tetragonal Gd2Mo3O12, nitrogen on the oxygen site (site 3 of 4), substituted fraction x = 1/24 | r²SCAN | total spin moment per cell 29 μ_B | maximum atom-resolved spin moment 6.750 μ_B
Ba2MgS2I2 (space group #139) | WC | average electron effective mass 0.45 m_0
pyrite PdN2 (space group Pa-3) | HISS | calculated E_g^dir 0.468 eV
HfMoPt4Si6 (space group Pm), neutral O interstitial, 24-atom cell | OFR2 | DOS near E_F (about ±0.4 eV) 0.238 states/eV per atom
Pd2F5 (space group P-1), Cl substituting for F (site 2 of 3), 1 in 20 | HSE (remark: doubtful: it includes the strain energy of another functional's geometry) | ΔE_sub 0.9 eV
(110)-oriented Co3PdNi2 surface (space group #123), thickness t = 5.3 Å | HISS (remark: doubtful: the cells may be in different spin or electronic states, so their differences needn't come from the stated change) | work function 4.1 eV
SrCuBi (space group P-6m2), Sb substituting for Bi, 1 in 8 | HSE | ΔE_sub -0.5 eV
K2VBr6 (space group C2/m), (001) surface, 11.8 Å film | HSE | ⟨d_NN⟩ 2.670 Å | separation of the film's two opposite outermost atomic planes 9.546 Å | min. internuclear distance 2.389 Å
PtSSe (space group #12) | HSE06+D3(BJ) | calculated HOMO-LUMO energy gap ΔE_HL 0.059 eV
(10-11)-oriented W7Cr6 surface (space group #166), thickness t = 8.2 Å | HSE | work function 4.5 eV
ordered In0.5Al0.5I2 (space group #11), neutral iodine self-interstitial, 24-atom simulation cell | HSE | calculated widest DOS gap near the Fermi level E_F 1.882 eV | calculated HOMO-LUMO energy gap ΔE_HL 0.758 eV | total spin moment per cell 1 μ_B | maximum atom-resolved spin moment 0.314 μ_B
Mg2CdSe3 (space group #9) | HSE | mean interatomic distance between cadmium and its 4 nearest neighbouring atoms 2.661 Å
CsNa2H3 (space group #71), neutral vacancy on the hydrogen sublattice (4-fold site), 30-atom simulation cell | r²SCAN | total spin moment per cell 1 μ_B | maximum atom-resolved spin moment 0.018 μ_B
Ti4PbSiN2 (space group #10) | HSE | calculated band gap 0.0 eV
RbTl3La2In2O8 (space group #12) | GGA-PBEsol | enthalpy of formation -1.8 eV atom⁻¹
Heusler FeCo2Ge (space group #225), indium on the iron site, substituted fraction x = 1/8 | PET-OMat-S (machine-learned potential) | ΔE_sub 1.3 eV